compound & symmetry & functional & remark & energy of mixing from PbF3 and PbCl3 in the Fm-3m structure [meV/atom] \\
\hline
PbCl₂F & I4/mmm, tetragonal & LDA & doubtful: the cell and its end members may not have kept one structure & -10.12 \\
Pb₂Cl₅F & I4mm, tetragonal & PBEsol & doubtful: the cell and its end members may not have kept one structure & -7.909 \\